DFT results

With r2SCAN molecular dynamics, we obtain for a recoiling S atom in tungsten(IV) sulfide (WS₂) (2H polytype, bonded to 3 W, 150-atom cell at 0 K, at r2SCAN+rVV10's lattice, kicked along [-1 0.24 0.76 0.03], 38° from pointing at a bonded neighbour, on a line that passes 0.9 Å from the S atom 3.0 Å ahead, one trajectory after a recoil of 20.6 eV) a number of S lattice sites left unoccupied of 1, a number of W lattice sites left unoccupied of 0.00, a number of displaced atoms remaining (interstitial, off-site or antisite) of 2, a number of same-species replacements of 0.00 and a final PKA distance d_final from its starting site of 4.6 Å.